- Al$_{4}$BaO$_{7}$ in Pmn2$_{1}$, #31, Ti substitutional on Al, 4b (0.12, 0.68, 0.48): DFT-HSE06 (1+/0) charge transition level above the VBM 4.60 eV, (1+/0) charge transition level below the CBM 1.45 eV
- Hf$_{3}$Sr$_{2}$O$_{8}$ in C2/m, #12, missing O atom, Wyckoff 4i, at 0.4 0 0.54 in direct coordinates: r2SCAN with HSE06 band edges (remark: further charges may be stable) zero-phonon line for hole capture in charge state +1 3.32 eV, lattice relaxation energy for hole capture by the +1 charge state 1.18 eV, average phonon energy for hole capture in charge state +1 45 meV, S (Huang–Rhys, lower bound) for h⁺ capture at q = +1 25.8, classical activation barrier to radiationless hole capture at a centre of charge +1 0.97 eV, vertical emission energy for radiative hole capture by the +1 state 2.14 eV
- GdHBr$_{2}$ in P6$_{3}$/mmc, #194: r2SCAN+rVV10 V/N 22.6 A^3/atom
- AlGaAg$_{2}$Y$_{4}$ in R-3m, #166, (11-20) surface plane, AlGaAg2Y4-terminated, with AlGaAg2Y4 beneath: DFT-r2SCAN outward displacement of the outermost Ga atoms relative to the slab centre -0.01 Å, outward displacement of the outermost Y atoms relative to the slab centre 0.02 Å, outward displacement of the outermost Ag atoms relative to the slab centre -0.26 Å, outward displacement of the outermost Al atoms relative to the slab centre 0.09 Å
- P$_{2}$S$_{7}$ in P2$_{1}$/c, #14, As substitutional on S, lattice site 4e (0.4, 0.74, 0.66), growth environment where the defect forms most readily: r2SCAN+rVV10 with HSE06 band edges defect formation energy at the valence band maximum (q = +1) 0.79 eV, defect formation energy at the valence band maximum (q = 0) 1.55 eV, defect formation energy at the valence band maximum (q = -1) 3.46 eV
- C9H10AgNO2 in P21, (011) surface, ending in half a plane of H over H, from the bulk band edges: DFT-HSE06 VBM depth below vacuum 5.83 eV
- alpha-Zn2V2O7 in C2/c, F on O's site, site 8f at 0.22 0.42 0.11: DFT-HSE06 (1+/0) charge transition level above the VBM 2.33 eV, (1+/0) charge transition level below the CBM 1.71 eV
- Sr2Rh3IrSb4 in P-4m2, (101) surface, ending in 2 Sr over IrSb: DFT-r2SCAN workfunction 2.17 eV
- CaSr$_{3}$Ge$_{2}$ in Ibam, #72, (011) surface plane, Ge-terminated, with Sr beneath: DFT-r2SCAN E − E$_{VBM}$ of occupied surface states 0.15 eV, offset of the empty surface band minimum below the bulk CBM 0.28 eV, half the trace of the surface stress tensor (tensile positive) -0.1 N/m
- AuLaBaSeS$_{2}$ in Cmcm, #63, missing S atom: r2SCAN+rVV10 with HSE06 band edges (remark: further charges may be stable) (2+/0) charge transition level above the VBM 0.64 eV, (2+/0) charge transition level below the CBM 1.79 eV
- B2 CdYb, (111) surface plane, terminated by a half-occupied layer of Cd, with Yb beneath: DFT-r2SCAN surface energy per unit area 0.93 J/m2
- NbS2Cl2 in C2/m, (001) surface, ending in S over 2 Cl, S and 2 Nb: r2SCAN+rVV10 surface energy per unit area 0.13 J/m2
- Ca2Pt3O8 in R-3m, interstitial O, in equilibrium with the phases into which the crystal would decompose: r2SCAN with HSE06 band edges (remark: further charges may be stable) defect formation energy at mid-gap 1.71 eV
- GeBr2F10 in P21/c, (001) surface, ending in half a plane of F over half a plane of F, Br, F, F, half a plane of F, F, Ge, F, half a plane of F and F: r2SCAN+rVV10 surface energy per unit area 0.17 J/m2
- AlAs in F-43m, Ta migration by the interstitial mechanism, zinc-blende, charge 0, unpaired electrons: 1: DFT-r2SCAN (remark: The search reached its limit of time before it had tried every likely hop, so a lower path is likelier than usual; If the spin changes on the way, to 3 unpaired electrons, the barrier in r2SCAN could be as low as 2.01 eV) E$_{m}$ (3D) 2.17 eV
- pyrochlore-type scandium disilicate, Cl substitutional on O, Wyckoff position 48f (0.43, 0.12, 0.12): r2SCAN with HSE06 band edges (remark: further charges may be stable) emission FWHM at 300 K for hole capture in charge state 0 0.60 eV